DFT-PBE run on MoZrTiS6, two-dimensional crystal finished: average nearest-neighbour interatomic distance = 2.458 angstrom, out-of-plane distance between the outermost atoms = 2.953 angstrom, unit-cell parameter a = 5.979 angstrom, average distance from the Mo site to its 6 nearest neighbors = 2.453 angstrom
SevenNet-l3i5+D3(BJ) (machine-learned potential) run on AuAsP2S7 [C2] finished: Hill-averaged shear modulus G_H = 10.78 GPa, VRH Young's modulus = 28.31 GPa, polycrystalline Poisson's ratio ν (Hill average) = 0.314, aggregate compressional wave velocity V_P = 3.245 km s⁻¹, transverse sound velocity v_t of the polycrystalline aggregate = 1.691 km s⁻¹, θ_D^el = 199.9 K
DFT-PBE run on WTi4C5 [R-3m] finished: average DOS within approximately ±0.2 eV of the Fermi level = 0.241 states/eV per atom
PBE+D3(BJ) run on ReSeTe [P-6m2] finished: mean atomic volume = 21.7 Å^3/atom
DFT-r2SCAN run on V2Ni [Fm-3m], at 3 GPa finished: average DOS within approximately ±0.2 eV of the Fermi level = 1.778 states/eV per atom, average band velocity magnitude at E_F = 2.413 10⁵ m/s
rigid-ion Morse (force field) run on ZnSnO3 [R32] finished: elastic constant C44 = 74.62 GPa, polycrystalline Poisson's ratio ν (Hill average) = 0.296, aggregate compressional wave velocity V_P = 6.143 km s⁻¹, transverse sound velocity v_t of the polycrystalline aggregate = 3.308 km s⁻¹, θ_D^el = 492.3 K
PET-MAD-S 1.6 (machine-learned potential) run on NaInClI [P4/mmm] finished: min. optical phonon freq. at Γ (imag. as negative) = -101.5 cm-1
DFT-PBEsol run on BaMn2Bi2 [I4/mmm] (remark: doubtful: the gap is so narrow that the bands may be crossed or inverted) finished: calculated electronic band gap = 0.04 eV
rigid-ion Morse (force field) run on BaCaZr2O6 [Pmm2] finished: mean atomic volume = 14.5 Å^3/atom
rev-vdW-DF2 run on Cd2PI [P3m1] finished: ΔE_f = -0.30 eV per atom
PET-MAD-S 1.6 (machine-learned potential) run on Ni6SbTe2 [I4mm] finished: mean atomic volume = 15.2 Å^3/atom
DFT-r2SCAN run on ZrRu2Nb2N5 [Imm2], at 15 gigapascals finished: calculated electronic band gap = 0.00 eV
MACE-MPA-0 (machine-learned potential) run on Ba6GeN2Te [P-6m2] finished: min. optical phonon freq. at Γ (imag. as negative) = -43.98 cm-1
PET-OMat-S (machine-learned potential) run on HfTiN [Cmmm], biaxially strained by -2% in the (010) plane finished: mean atomic volume = 13.6 Å^3/atom
DFT-r2SCAN run on Al5P2As3 [Imm2] (remark: doubtful) finished: electron effective mass m* = 0.32 m₀
DFT-PBE run on Mg7V [I4/mmm], biaxially strained by +2.4% in the (110) plane finished: mean atomic volume = 21.8 Å^3/atom